- reaction Ru(C6H6)(chd)* → Ru(C6H6)* + chd* on Ru(0001) precovered with 5.0 O per nm², 1.59 nm² cell, chd: 1,3-cyclohexadiene: rev-vdW-DF2 (remark: this method missed its lab check on clean surfaces' barriers; the path may rise further; only an estimate, as no saddle converged) transition-state energy relative to the adsorbed reactant 1.15 eV
- reaction Al(C2H5)2(Cp)* → Al(C2H5)(Cp)* + C2H5* on Al/Co-terminated CoAl(110): r²SCAN+rVV10//rev-vdW-DF2 (remark: the same calculation in rev-vdW-DF2 missed its lab check; the program warned about an electronic state; the slab's lower magnetic state isn't used; the top lies below the separated reactants or products) transition-state energy relative to the adsorbed reactant -0.02 eV, saddle-point energy with respect to the gaseous reactant -3.63 eV
- surface reaction SiH2SiH2(ads) → 2 SiH2(ads) on Ru/Si-terminated RuSi(110) (CsCl structure): RPBE//rev-vdW-DF2 (remark: a bond is so stretched that an adsorbate may be little more than its pieces) transition-state energy relative to the adsorbed reactant 0.88 eV
- C6* chain cleavage to CCCCC* and C* on Rh(211), chain-C6: a chain of bare carbon atoms: optB88-vdW//rev-vdW-DF2 (remark: the same calculation in rev-vdW-DF2 missed its lab check) transition-state energy relative to the adsorbed reactant 1.12 eV
- the reaction HI* → H* + I* on Si-terminated MnP-type RhSi(011) (axes b < a < c): RPBE//rev-vdW-DF2 (remark: the saddle is mainly another motion than the bond's breaking) transition-state energy relative to the adsorbed reactant 0.00 eV, saddle-point energy with respect to the gaseous reactant 0.07 eV
- surface decomposition of SiCl3OCH(CH3)2* to SiCl2OCH(CH3)2* + Cl* on the Si termination of TiSi2(111) in the C54 phase: optB88-vdW//rev-vdW-DF2 (remark: the same calculation in rev-vdW-DF2 missed its lab check) transition-state energy relative to the adsorbed reactant 0.75 eV, saddle-point energy with respect to the gaseous reactant 0.01 eV
- *AlBr2I → *AlBrI + *Br on Al3Ta(110) (Al-terminated): optB88-vdW//rev-vdW-DF2 (remark: the same calculation in rev-vdW-DF2 missed its lab check) transition-state energy relative to the adsorbed reactant 0.36 eV, saddle-point energy with respect to the gaseous reactant -2.12 eV
- SiHBr3(ads) → SiHBr2(ads) + Br(ads) on hexagonal MoSi2(10-11) (Si termination): r²SCAN+rVV10//rev-vdW-DF2 (remark: the same calculation in rev-vdW-DF2 missed its lab check; the saddle is mainly another motion than the bond's breaking; further bonds break past the saddle) transition-state energy relative to the adsorbed reactant 0.33 eV, saddle-point energy with respect to the gaseous reactant -0.19 eV
- bond scission in SiI4* yielding SiI3* + I* on Si-terminated TiSi(210) (axes chosen so that b < c < a): r²SCAN+rVV10//rev-vdW-DF2 (remark: the same calculation in rev-vdW-DF2 missed its lab check; an adsorbate has partly split; it probably has a faster way to split) transition-state energy relative to the adsorbed reactant 0.08 eV
- surface reaction WO2Cl2_ads → WOCl2_ads + O_ads on single-crystal W(110): optB88-vdW//rev-vdW-DF2 (remark: the same calculation in rev-vdW-DF2 missed its lab check; a pose with a barely broken bond is lower; the saddle has no imaginary mode on a rigid slab; it probably has a faster way to split; further bonds break past the saddle) transition-state energy relative to the adsorbed reactant 0.29 eV
- H loss from cyclo[C(CH2CH3)CH2CH2CH2CH2]* to the surface, giving cyclo[C(CH2CH3)CH2CH2CH2CH]* + H*, on Ir(211): RPBE//rev-vdW-DF2 transition-state energy relative to the adsorbed reactant 0.01 eV
- *Al(CH3)2ClF → *Al(CH3)2Cl + *F on RuAl(100) (Al-terminated): RPBE//rev-vdW-DF2 transition-state energy relative to the adsorbed reactant 0.76 eV
- cyclo[C(CH2CH3)CH2CH2CH2CH]_ads → cyclo[C(CH2CH3)CH2CH2CHCH]_ads + H_ads at the Al/Ni-terminated NiAl(110) surface: RPBE//rev-vdW-DF2 (remark: the reactant is unbound in this method, so this means little) transition-state energy relative to the adsorbed reactant 1.32 eV
- CH2OH* → CHOH* + H* on Co/Si-terminated CoSi(100): rev-vdW-DF2 (remark: this method missed its lab check) transition-state energy relative to the adsorbed reactant 0.47 eV
- surface reaction Ni(CH2CHCH2)2* → Ni(CH2CHCH2)(CH2CCH2)* + H* on the Ni-terminated δ-Ni2Si(100) surface (axes b < a < c): rev-vdW-DF2 (remark: this method missed its lab check) transition-state energy relative to the adsorbed reactant 0.80 eV, saddle-point energy with respect to the gaseous reactant -2.07 eV
- the reaction NO* → N* + O* on Mo(111): RPBE//rev-vdW-DF2 transition-state energy relative to the adsorbed reactant 0.09 eV
- the reaction C2H5* → CH3CH* + H* on Mo/N-terminated β-Mo2N(001): r²SCAN+rVV10//rev-vdW-DF2 (remark: the same calculation in rev-vdW-DF2 missed its lab check) transition-state energy relative to the adsorbed reactant 0.67 eV
- surface reaction AlH(Me-amd)(ads) → AlH(ads) + Me-amd(ads) on Al/Rh-terminated RhAl(110), Me-amd: N,N'-dimethylacetamidinate: r²SCAN+rVV10//rev-vdW-DF2 (remark: the same calculation in rev-vdW-DF2 missed its lab check; a much lower path may exist; DFT didn't follow the whole path) transition-state energy relative to the adsorbed reactant 2.25 eV
- dissociation of adsorbed W(CH3) into W(CH2)* and H* on Si-terminated t-WSi2(112) (tetragonal): rev-vdW-DF2 (remark: this method missed its lab check; the barrier may be too low, as DFT didn't follow the whole path) transition-state energy relative to the adsorbed reactant 0.74 eV
- surface reaction CH2CHCH* → CH2CHC* + H* on the Si-terminated PtSi(011) surface (axes b < a < c): optB88-vdW//rev-vdW-DF2 (remark: the same calculation in rev-vdW-DF2 missed its lab check) transition-state energy relative to the adsorbed reactant 2.27 eV
- the reaction CHNH* → CNH* + H* on Al-terminated θ-CuAl2(001): RPBE//rev-vdW-DF2 transition-state energy relative to the adsorbed reactant 1.59 eV
- reaction ScCl* → Sc* + Cl* on Al/Sc-terminated Al3Sc(111) precovered with 13.8 Al per nm², slab cell with a surface area of 1.16 nm²: optB88-vdW//rev-vdW-DF2 (remark: the same calculation in rev-vdW-DF2 missed its lab check on clean surfaces' barriers) transition-state energy relative to the adsorbed reactant 1.30 eV, reverse reaction barrier with respect to separately adsorbed products 0.09 eV, coverage-induced shift of the transition-state energy from its clean-surface value, both relative to the gas phase 0.69 eV
- CHOH_ad → HCO_ad + H_ad on Al-terminated γ-TiAl (110): optB88-vdW//rev-vdW-DF2 (remark: the same calculation in rev-vdW-DF2 missed its lab check) transition-state energy relative to the adsorbed reactant 0.34 eV
- the reaction IrF6* → IrF5* + F* on Al/Ir-terminated IrAl(110): RPBE//rev-vdW-DF2 (remark: the surface itself rearranges; it probably has a faster way to split) transition-state energy relative to the adsorbed reactant 0.00 eV, saddle-point energy with respect to the gaseous reactant -2.59 eV